Simulation summary

| Compound | Symmetry | System | Theory | Computed minimum direct band gap [eV] |
|---|---|---|---|---|
| ScGe2SbTe5 | P3m1, no. 156 | ε_[1-100] = +1%, uniaxial | LDA (VWN) | 0.411 |